Calculated properties

an adatom of Ni on free-standing monolayer GeS (puckered); rev-vdW-DF2 (remark: the same atoms are lower as another defect; not checked against measurements); binding energy of the free neutral atom to the sheet (positive if bound): 3.56 eV
interstitial Mo inside the layer of free-standing monolayer MoSi2N4; rev-vdW-DF2 (remark: the same atoms are lower as another defect; not checked against measurements); binding energy of the free neutral atom to the sheet (positive if bound): -1.25 eV
an adatom of N on free-standing monolayer 1T-ZrS2; r²SCAN+rVV10 (remark: the same atoms are lower as another defect; not checked against measurements); binding energy of the free neutral atom to the sheet (positive if bound): 1.86 eV
an adatom of Al on free-standing monolayer 1T-SnS2; r²SCAN+rVV10 (remark: depends on the cell's size; the adatom has sunk in, nearly as a split interstitial; the same atoms are lower as another defect; not checked against measurements); binding energy of the free neutral atom to the sheet (positive if bound): 3.70 eV
interstitial Ru inside the layer in free-standing monolayer 2H-WS2; rev-vdW-DF2 (remark: the same atoms are lower as another defect; not checked against measurements); binding energy of the free neutral atom to the sheet (positive if bound): 1.44 eV
Ni adatom on freestanding 1L b-Sb (buckled antimonene); r²SCAN+rVV10 (remark: not checked against measurements); binding energy of the free neutral atom to the sheet (positive if bound): 3.90 eV